Compound, Theory, Shortest Nb-I bond in the coordination sphere of the central atom [Å], Longest Nb–I coordination distance at the Nb center [Å], Intrinsic atomic orbital (IAO) charge of the central Nb atom [e], Bader charge of the central Nb atom [e], "d(M···M), M = central atom [Å]"
gaseous [NbI5]2, PBE0-D3(BJ), 2.637, 2.923, 0.75, 1.81, 4.524